Crystal & Symmetry & System & Functional & Remark & Result \\
\hline
CNb2Pb & P63/mmc, hexagonal & - & r²SCAN & - & lowest optical phonon at the zone centre (negative if imaginary) 51.06 cm⁻¹ \\
Ti2CN & P4/mmm & at 8 GPa & GGA-PBE & - & lowest optical phonon at the zone centre (negative if imaginary) 299.8 cm⁻¹ \\
AlLa2O6Ru & P4/mmm, tetragonal & - & CHGNet 0.3.0 (machine-learned potential) & - & lowest optical phonon at the zone centre (negative if imaginary) -240.5 cm⁻¹ \\
hexagonal tripotassium antimonide & - & - & vdW-DF-cx & - & lowest optical phonon at the zone centre (negative if imaginary) 44.20 cm⁻¹ \\
As2K2S6Sn & P-3, trigonal & cell parameters taken from Tl2As2SnS6 & GGA-PBE & - & lowest optical phonon at the zone centre (negative if imaginary) 54.18 cm⁻¹; mean electronic relative permittivity 6.096; long-wavelength refractive index (mean over directions) 2.469 \\
Ga5YN6 & P3m1 & - & PET-OMAD-S+D3(BJ) (machine-learned potential) & - & lowest optical phonon at the zone centre (negative if imaginary) -31.55 cm⁻¹ \\
SSeSi & P3m1, trigonal & [1-100], [0001] shear strain component = +2.25% & PBE+D3(BJ) & - & lowest optical phonon at the zone centre (negative if imaginary) 177.3 cm⁻¹; mean electronic relative permittivity 8.597; long-wavelength refractive index (mean over directions) 2.932 \\
cubic sodium metatantalate & - & +2% biaxial strain parallel to (001) & LDA & doubtful & lowest optical phonon at the zone centre (negative if imaginary) -142.6 cm⁻¹ \\
4H-carborundum & P63mc, hexagonal & under 10 GPa & GGA-PBEsol & doubtful: the pseudopotential, basis or grid may have caused an error & lowest optical phonon at the zone centre (negative if imaginary) 184.7 cm⁻¹ \\
ordered AlAs0.75P0.25 & P-43m, cubic & - & LDA & - & lowest optical phonon at the zone centre (negative if imaginary) 98.65 cm⁻¹ \\
trigonal Te & P3121 & - & PBE+D3 & - & lowest optical phonon at the zone centre (negative if imaginary) 78.72 cm⁻¹ \\
L12 Ni3Pt & - & under 4 GPa & GGA-PBE & - & lowest optical phonon at the zone centre (negative if imaginary) 155.9 cm⁻¹ \\
PdPt & P4/mmm, tetragonal & cell parameters taken from NiPt & SevenNet-0 (machine-learned potential) & - & lowest optical phonon at the zone centre (negative if imaginary) 158.0 cm⁻¹ \\
rock-salt ScS & Fm-3m & +1% biaxial strain in the (001) plane & GGA-PBEsol & - & lowest optical phonon at the zone centre (negative if imaginary) 304.8 cm⁻¹ \\
Ge7SeTe6 & R3, rhombohedral & - & PET-MAD-S 1.6 (machine-learned potential) & - & lowest optical phonon at the zone centre (negative if imaginary) 63.37 cm⁻¹ \\
AlIn3N6Y2 & Amm2, orthorhombic & - & PET-MAD-S 1.6 (machine-learned potential) & - & lowest optical phonon at the zone centre (negative if imaginary) -294.0 cm⁻¹ \\
CsLiTa2O6 & Amm2 & - & MACE-MPA-0 (machine-learned potential) & - & lowest optical phonon at the zone centre (negative if imaginary) -113.0 cm⁻¹ \\
ordered RuGe0.25Si0.75 & R3, rhombohedral & - & PET-OMat-S (machine-learned potential) & - & lowest optical phonon at the zone centre (negative if imaginary) 135.4 cm⁻¹ \\
CSi3 & P3m1, trigonal & - & LDA & - & lowest optical phonon at the zone centre (negative if imaginary) 140.7 cm⁻¹ \\
Na2O2Pt & Immm, orthorhombic & - & GGA-PBE & - & lowest optical phonon at the zone centre (negative if imaginary) 120.6 cm⁻¹ \\
Ir2TiZn & Fm-3m, cubic & - & LDA & - & lowest optical phonon at the zone centre (negative if imaginary) 172.4 cm⁻¹ \\
CNNb2 & R-3m, rhombohedral & - & PET-MAD-S 1.6 (machine-learned potential) & - & lowest optical phonon at the zone centre (negative if imaginary) 158.8 cm⁻¹ \\
As4Ge3 & I-43d, cubic & -0.8% biaxial strain parallel to (001) & GGA-PBEsol & - & lowest optical phonon at the zone centre (negative if imaginary) 39.06 cm⁻¹ \\
Gd2O2Se (gadolinium oxyselenide) & I4/mmm, tetragonal & cell parameters taken from Gd2O2Te & MACE-MPA-0+D3(BJ) (machine-learned potential) & - & lowest optical phonon at the zone centre (negative if imaginary) 36.35 cm⁻¹ \\